| Compound | Case | Theory | Remark | Lower limit of log_10[R$_{uptake}$(Pt(111))/R$_{uptake}$(SiO$_2$)] at 150 °C | Lower limit of log_10[R$_{uptake}$(Pt(111))/R$_{uptake}$(SiO$_2$)] at 250 °C | Lower limit of log_10[R$_{uptake}$(Pt(111))/R$_{uptake}$(SiO$_2$)] at 350 °C | Upper bound on log10 of the uptake-rate ratio, Pt(111) to SiO$_2$, at 150 °C | Upper bound on log10 of the uptake-rate ratio, Pt(111) to SiO$_2$, at 250 °C | Upper bound on log10 of the uptake-rate ratio, Pt(111) to SiO$_2$, at 350 °C |
|---|---|---|---|---|---|---|---|---|---|
| bare Pt(111) versus amorphous SiO2 with 4.1 OH per nm² | initial uptake of tricarbonyl(1,3-cyclohexadiene)ruthenium with no inhibitor, precursor at 10 Pa | transition-state theory on optB88-vdW//r2SCAN+rVV10 (no better than guessing on published processes) | r2SCAN+rVV10 missed its lab check on sticking probabilities; first steps on ideal surfaces, not a film's selectivity; one patch of a glass that a learned potential made; the limits are for a further step that takes 1 s or no time; the slab has a lower form; this approach missed its lab check on selectivity; uptake on Pt(111) may be too high; uptake on SiO2 may be too low | 1.5 | 2.3 | 2.8 | 10.0 | 10.7 | 9.7 |